Computed values

According to r2SCAN+U, Sr₃Co₂O₄Cl₂ (space group I4/mmm) has a rms displacement at 298 K (Sr, c) of 0.087 Å, a rms displacement at 298 K (Sr, perpendicular to c) of 0.081 Å, a rms displacement at 298 K (Co, c) of 0.093 Å, a rms displacement at 298 K (Co, perpendicular to c) of 0.066 Å, a rms displacement at 298 K (O, c) of 0.107 Å and a rms displacement at 298 K (O, perpendicular to c) of 0.077 Å.

At the r2SCAN+rVV10 with HSE06 band edges level, PtSe2 on BiTeCl (remark: unreliable, as it has next to no gap; this method failed a lab check: barrier for holes) shows a hole barrier from the lower sheet into the upper of -1.281 eV.

According to r2SCAN, intermetallic Sr₅Cu₃ (space group I4/mcm) has an electrons outside the atoms per formula unit of 0.16.

At the r2SCAN level, 197Au Mössbauer spectroscopy of intermetallic Ca₅IrAu₂ (space group Pbam) shows a quadrupole splitting (Au) of 0.71 mm/s, a field gradient Vzz (Au) of 6.10 ×10²¹ V/m² and a field gradient's asymmetry (Au) of 0.77.

At the r2SCAN level, intermetallic BaAuZn₂ (space group Cmcm) shows a quadrupole coupling size (Au) of 366 MHz and a highest NQR line (Au) of 187 MHz.

At the HSE06 level, LiNi2TeO6 (space group R3) shows a calculated least direct gap of 2.18 eV.

At the r2SCAN + SOC level, n-type carriers in BiAsSe₃ (space group P2₁/m) (remark: The undoped crystal's own electrons and holes change the coefficient by 10 μV/K or more up to 10¹⁹ per cm³ at 600 K and up to 10²⁰ at 900 K, and the second set's often at heavier doping and lower temperature too. Those values hang on the gap, and on giving electrons and holes the same relaxation time. r2SCAN usually makes a gap too narrow. HSE06 gives these bands a gap of 0.67 eV) shows a Seebeck coefficient at 900 K (doping 1e+18 per cm³) of -5 μV/K.

At the r2SCAN level, V3MoRh2 (space group Cmmm) shows a spin wave stiffness of 947 meV Å² and an exchange stiffness of 13 pJ/m.

At the r2SCAN level, intermetallic PdAuAl (space group P1̄) shows a quadrupole coupling size (Au) of 157 MHz and a highest NQR line (Au) of 85.1 MHz.

At the r2SCAN+rVV10 with HSE06 band edges level, cubic PbSe(100) with a tetragonal SnO(001) overlayer (remark: this method missed its lab check) shows a valence offset (film less substrate) of 0.01 eV and a conduction offset (film less substrate) of 0.09 eV.

According to r2SCAN, intermetallic FeIr₃ (space group Cmmm) has a field gradient Vzz (Fe) of -0.29 ×10²¹ V/m² and a field gradient's asymmetry (Fe) of 0.19.

According to r2SCAN, CsV₃O₆(SeO₃)₂ (space group P6₃) has a rms displacement along one axis at 0 K (Cs) of 0.049 Å, a rms displacement along one axis at 0 K (V) of 0.040 Å, a rms displacement along one axis at 0 K (Se) of 0.039 Å and a rms displacement along one axis at 0 K (O) of 0.060 Å.

According to r2SCAN, intermetallic Mg₂IrZn (space group Cmcm) has a field gradient Vzz (Ir) of -9.55 ×10²¹ V/m² and a field gradient's asymmetry (Ir) of 0.68.

According to r2SCAN+U, CaCoO(AsO4) (space group P212121) has a hole mass (along a) of 1.9 m_e, a hole mass (along c) of 5.5 m_e and a hole mass (along b) of 11 m_e.

At the HSE06 level, N_Ga in lanthanum gallium nitride (La₂GaN₃) (space group C2/c) shows a transition level above valence band (-2/-3) of 1.55 eV and a transition level below conduction band (-2/-3) of 1.08 eV.

At the r2SCAN level, Ba8NiIn2 (space group C2/m) shows a net magnetic moment of 0.0 μB per atom.

At the r2SCAN+rVV10 level, rubidium silver ruthenium bromide (Rb₂AgRuBr₆) (space group C2/m) shows a net magnetic moment of 0.0 μB per atom.

According to r2SCAN + SOC, p-type transport in zinc sulfide (ZnS) (space group P3m1) has a highest power factor over relaxation time (300 K) of 9.7 ×10¹⁰ W/(m K² s), a highest power factor over relaxation time (600 K) of 28 ×10¹⁰ W/(m K² s) and a highest power factor over relaxation time (900 K) of 48 ×10¹⁰ W/(m K² s).

At the r2SCAN level, intermetallic HfCoRhPt (space group Pmmm) shows a field gradient Vzz (Hf) of -3.09 ×10²¹ V/m², a field gradient's asymmetry (Hf) of 0.91, a quadrupole coupling size (Hf) of 252 MHz and a highest NQR line (Hf) of 49.2 MHz.

At the r2SCAN+rVV10 with HSE06 band edges level, orthorhombic SnS(100) with a rhombohedral BaTiO₃(112̄0) overlayer (remark: this method missed its lab check) shows a conduction offset (film less substrate) of -0.27 eV.

At the r2SCAN level, 197Au Mössbauer spectroscopy of intermetallic AgAu₂Sn₄ (space group C2/m) shows a quadrupole splitting (Au) of 0.80 mm/s, a field gradient Vzz (Au) of 7.51 ×10²¹ V/m² and a field gradient's asymmetry (Au) of 0.05.

According to r2SCAN + SOC, SrFeCoGe2 (space group I-4m2) has a magnetic anisotropy constant of 0.27 MJ/m³ and a magnetic anisotropy energy of 0.078 meV per magnetic atom.

At the GW (G0W0 from r2SCAN) level, barium nickel oxide (BaNiO₂) (space group Cmcm) shows a calculated least direct gap of 1.99 eV, a quasiparticle weight at valence top of 0.67, a quasiparticle weight at conduction bottom of 0.69, a calculated band gap with spin-orbit coupling of 1.99 eV and a calculated least direct gap with spin-orbit coupling of 1.99 eV.

At the r2SCAN with HSE06 band edges level, Cl_O in corundum-type Mg₄Nb₂O₉ (site 12g at 0.03 0.35 0.92, in the growth that favours it most) shows a formation energy with Fermi level at valence band top (charge +1) of -1.75 eV.

At the r2SCAN + SOC level, SrRhAsO6 (space group P312) shows an orbital moments (spins along c, Rh) of 0.019 μB and an orbital moments (spins along [1 −1 0], O) of 0.006 μB.

According to r2SCAN, barium silver gold phosphide (Ba₆AgAu₂P) (space group R3) has a plasma frequency of 0.98 eV, a rms Fermi velocity of 1.90 ×10⁵ m/s, a resistivity times mean free path of 103 ×10⁻¹⁶ Ω m², a lowest plasma frequency of 0.87 eV, a highest plasma frequency of 1.18 eV and a resistivity times mean free path along best axis of 73.5 ×10⁻¹⁶ Ω m².

At the r2SCAN level, Zr2IrGa2 (space group P4/mbm) shows a field gradient Vzz (Ir) of 14.9 ×10²¹ V/m² and a field gradient's asymmetry (Ir) of 0.00.

According to r2SCAN + SOC, manganese ruthenium selenide (Mn₂RuSe₄) (space group C2/m) has a magnetic anisotropy constant of 1.25 MJ/m³, a magnetic anisotropy energy of 0.53 meV per magnetic atom, a magnetic anisotropy field of 4.6 T, a magnetic hardness parameter of 1.82 and a bound on the energy product of 95 kJ/m³.

At the r2SCAN with HSE06 band edges level, Mn on Ca's site in SrCaSn (space group Pnma) (in the growth that favours it most) shows a formation energy with Fermi level in mid gap of 0.55 eV.

According to r2SCAN with HSE06 band edges, Gd_Cd in CdGeAsP (space group I2₁2₁2₁) (remark: 4f levels left out) has a transition level above valence band (+1/0) of 1.05 eV.

According to r2SCAN, rubidium iridium niobium oxide (Rb₂IrNb₃O₁₂) (space group R3̄m) has a states at Fermi level with spin-orbit coupling of 0.14 per eV per atom.

At the r2SCAN level, intermetallic Sc₃Mg₂Ir (space group Cmmm) shows a mean Bader charge (Mg) of -0.13 e.